GdPd₂Ge₂ (Fmmm, orthorhombic)
functional: HSE06 hybrid DFT
theoretical Eg: 0.0 eV

TlSbO₄ (010) (Cmmm, orthorhombic), 10.8 Å film
functional: r2SCAN meta-GGA
average nearest-neighbor distance: 2.032 Å
slab thickness d between the centres of the outermost atoms: 9.791 Å
shortest interatomic contact: 1.939 Å

Ta5Al3 (Cmmm), In substituting for Al (next to 4 Al and 8 Ta), 1 in 12
functional: DFT-LDA
density of states within about 0.4 eV of the Fermi energy: 0.616 states/eV per atom

Pt₂PdNi₆ (100) (P4₂/mnm, tetragonal), 11.5 Å film
functional: r2SCAN meta-GGA
work function Φ: 4.6 eV

Au₂Ni₃Sn₂ (R-3m, rhombohedral), neutral point defect Ni_{Au}, 28-atom cell
functional: HSE03
density of states within about 0.4 eV of the Fermi energy: 0.402 states/eV per atom

Ga₃Al₅PAs₇ (Pm, monoclinic), point defect Cd_{Al} (site 2 of 5), 20% Cd
functional: optB88-vdW
theoretical width of the largest electronic gap close to EF: 0.997 eV
theoretical HOMO-LUMO energy gap ΔEHL: 0.000 eV

IrPtGe4, (110) film, about 8 Å thick
functional: DFT (PBEsol)
remark: doubtful
density of states within about 0.2 eV of the Fermi energy: 0.445 states/eV per atom

KAuS₃ (001) (C2/c, monoclinic), 13.8 Å film
functional: HSE06 hybrid DFT
theoretical Eg: 2.9 eV

Li₄Si₂Se₃S₃ (P1, triclinic)
functional: PET-OMAD-S (machine-learned potential)
bulk modulus B0: 34 GPa

CoRuP₂ (001) (P2₁/m, monoclinic), 5.8 Å film
functional: DFT (PBEsol)
work function Φ: 5.2 eV

VW₂Ge₃Si₃ (110) (I4mm, tetragonal), 9.1 Å film
functional: GAM
work function Φ: 4.1 eV

Ag₂Cr₂SnS₆ (110) (C2/m, monoclinic), 10.3 Å film
functional: r2SCAN meta-GGA
ionization energy: 5.7 eV

La₄Te₃S (R-3m, rhombohedral)
functional: r2SCAN meta-GGA
density of states within about 0.2 eV of the Fermi energy: 0.598 states/eV per atom

MgLa2Pt3Zn4 (P-4m2), neutral La-on-Zn antisite (site 2 of 3), 30-atom cell, from the pure elements
functional: r2SCAN meta-GGA
formation energy: 0.7 eV

Hf₂Ta₂C₃N (Pmmm, orthorhombic), neutral point defect Vac_{Hf} (next to 6 C), 32-atom cell
functional: HSE06 hybrid DFT
density of states within about 0.4 eV of the Fermi energy: 0.161 states/eV per atom

ScZrRh₂ (110) (Fm-3m, cubic), 11.4 Å film
functional: HSE06 hybrid DFT
remark: doubtful: it includes the strain energy of another functional's geometry
E_surf: 1.5 J m⁻²

Nb₂VAu₂ (I4/mmm, tetragonal)
functional: r2SCAN meta-GGA
theoretical Eg: 0.0 eV

Ti₅Ru₆Al (Immm, orthorhombic), neutral point defect Hᵢ, 24-atom cell
functional: r2SCAN meta-GGA
density of states within about 0.4 eV of the Fermi energy: 0.228 states/eV per atom

RbSc5Te2Se6 (Cm)
functional: DFT-LDA
me*: 0.86 m_0

Sn₄S₃Se₄Te (R3m, rhombohedral), neutral point defect Vac_{S}, 24-atom cell, from the pure elements
functional: PET-MAD-S 1.6 (machine-learned potential)
remark: doubtful
formation energy: 1.5 eV

D019 Co₃Pt (0001), 8.2 Å film
functional: DFT (PBEsol)
work function Φ: 5.2 eV

NbVI6 (P-31m), neutral V interstitial, 24-atom cell
functional: HSE06+D3(BJ)
total magnetization of the cell: 7 Bohr magnetons
largest atomic spin magnetic moment: 2.804 Bohr magnetons

MgZn₆O₇ (R3m, rhombohedral), neutral point defect Hᵢ, 42-atom cell
functional: r2SCAN meta-GGA
theoretical HOMO-LUMO energy gap ΔEHL: 0.000 eV

Ti₅NbIr₆ (010) (Immm, orthorhombic), 10.5 Å film
functional: r2SCAN+SOC
remark: doubtful: it includes the strain energy of another functional's geometry
E_surf: 3.1 J m⁻²